Computed values

| crystal | space group | method | remark | mixing energy relative to Ti₂AlN and Ti₂AlC in the R3m structure [meV per atom] |
|---|---|---|---|---|
| monoclinic Al₃Ti₆C₂N | Cm, #8 | BLYP | doubtful: it includes the strain energy of another functional's geometry | -7.429 |